Calculated properties

formula, space group, case, theory, result, observed
bixbyite indium(III) oxide, -, -, HSE06, calculated band gap 2.63 eV, "band gap = 2.9 eV (bixbyite, direct)"
CrB-type tantalum monoboride, -, -, r2SCAN, shear modulus 228 GPa; Young's modulus 547 GPa, -
TiGeSi, Fdd2, -, HSE06, calculated band gap 0.00 eV, -
Al₃Y₆O, Cmc2₁, -, r2SCAN, net magnetic moment 0.07 μB per atom, -
Ca₁₂Te₄O₂₅, P1, -, r2SCAN, energy above competing phases 32 meV/atom, -
CdSnO₃ (cadmium metastannate), R3c, -, HSE06, volume 12.3 Å³ per atom, -
Cr₁₀BaO₁₅, Cmce, -, r2SCAN+U, largest atomic moment 2.77 μB; magnetisation 0.00 T; lead of parallel spins over the best other order -68 meV per magnetic atom, -
TiLa₂N₃, Immm, -, r2SCAN, shear modulus 85 GPa; Young's modulus 213 GPa, -
Ga₂Zn₃Sr₆Ge₂Se₁₆, I2₁3, -, r2SCAN+rVV10, density 4.92 g/cm³; cohesive energy 3.90 eV/atom, -
MoNaSeS, P-1, (010) facet, r2SCAN+rVV10, surface energy 0.68 J/m², -
Mo₆AgTe₆, C2/m, -, r2SCAN+D4, "barrier to sliding 2.16 meV/Å²; barrier to sliding, at the harder gap if there are two 2.16 meV/Å²", -
AgBi5Ta4O18, Pmc21, "(100) surface, slab: large", the study of adsorption in HSE06+D4 (starting from r2SCAN's structures), adsorption energy of CO by HSE06+D4 -0.98 eV, -
In2SiTe, I-42d, (102) surface, r2SCAN+rVV10, surface energy 0.67 J/m², -
foordite tin niobate, -, (100) facet, r2SCAN, ionization potential 5.45 eV, -
brucite magnesium hydroxide, P-3m1, -, r2SCAN+rVV10, exfoliation energy 35.2 meV/Å²; exfoliation energy without the dispersion term 21.5 meV/Å², -
Bi₁₃Tm₃O₂₄, R3, "element: O, temperature: 1200, vacancies: 2", "PET-OMat corrected by r2SCAN, by classical dynamics", "log10 of O's tracer diffusion coefficient (or its upper limit) at 1200 K with 2% of its sites empty, in dynamics under a potential corrected by DFT -5.30 cm²/s; log ionic conductivity of O (or its upper limit) at 1200 K with 2% of its sites empty 0.18 log₁₀ of S/cm; activation energy of O's diffusion with 2% of its sites empty, in dynamics under a potential corrected by DFT 0.58 eV", -